DFT results

According to RPBE, CaZn5 in P6/mmm has an electronic density of states near the Fermi level (within about 0.2 eV) of 0.361 states/eV per atom.